| Compound | Functional | Remark | Result |
|---|---|---|---|
| single W adatom on 1 ML pseudomorphic Zn/Cu(100) | transition-state theory on PBEsol with r2SCAN+rVV10's prefactor | not checked against measurements; a lower route may have been missed; the adatom is metastable, as it's lower once it enters or rearranges the surface; functionals disagree on its spin; the added element's arrangement is assumed; the prefactor is assumed, and may be tenfold off | rate per path of exchange with a surface atom (25 °C) 1.3e+10 s⁻¹; rate per path of exchange with a surface atom (100 °C) 3.6e+10 s⁻¹ |
| single Mo adatom on Au-substituted Ru(0001) (Au in 1/4 of the top layer) | transition-state theory on PBEsol with r2SCAN+rVV10's prefactor | not checked against measurements; the added element's arrangement is assumed; the prefactor is assumed, and may be tenfold off | rate per path of exchange with a surface atom (25 °C) 1.2e-26 s⁻¹; rate per path of exchange with a surface atom (100 °C) 7e-19 s⁻¹; rate per path of exchange with a surface atom (250 °C) 5e-10 s⁻¹; rate per path of exchange with a surface atom (400 °C) 4e-05 s⁻¹ |
| a single Cu adatom on Mo(110) with Ge in a quarter of its top layer | transition-state theory on PBEsol with r2SCAN+rVV10's prefactor | not checked against measurements; the added element's arrangement is assumed; the prefactor is assumed, and may be tenfold off | rate per path of exchange with a surface atom (25 °C) 0.41 s⁻¹; rate per path of exchange with a surface atom (100 °C) 140 s⁻¹; rate per path of exchange with a surface atom (250 °C) 110000 s⁻¹; rate per path of exchange with a surface atom (400 °C) 4.2e+06 s⁻¹ |
| single Ru adatom on Cr-substituted Ta(110) (Cr in 1/4 of the top layer) | transition-state theory on PBEsol | not checked against measurements; the added element's arrangement is assumed; the prefactor is assumed, and may be tenfold off | rate per path of exchange with a surface atom (25 °C) 51 s⁻¹; rate per path of exchange with a surface atom (100 °C) 6900 s⁻¹; rate per path of exchange with a surface atom (250 °C) 1.8e+06 s⁻¹; rate per path of exchange with a surface atom (400 °C) 4e+07 s⁻¹ |
| single Mo adatom on In-substituted W(110) (In in 1/4 of the top layer) | transition-state theory on r2SCAN+rVV10 | not checked against measurements; the added element's arrangement is assumed; the prefactor is assumed, and may be tenfold off | rate per path of exchange with a surface atom (25 °C) 1.1e-29 s⁻¹; rate per path of exchange with a surface atom (100 °C) 3.1e-21 s⁻¹; rate per path of exchange with a surface atom (250 °C) 1.3e-11 s⁻¹; rate per path of exchange with a surface atom (400 °C) 2.9e-06 s⁻¹ |